First-principles data

Au₂ZnGeTe₄ [I4̄2m] | r2SCAN meta-GGA | enthalpy of formation: -0.14 eV per atom
Rb₂HgSiSe₄ [I4̄2m] | TASK | electron band mass: 0.97 mₑ
Ta₂MoO₈ [Cmm2] | DFT (PBEsol) | average volume per atom: 13.8 A^3/atom
ZnIn₂SnN₄ [I4̄] | mBJ | harmonic mean of the directional hole effective masses: 0.269 mₑ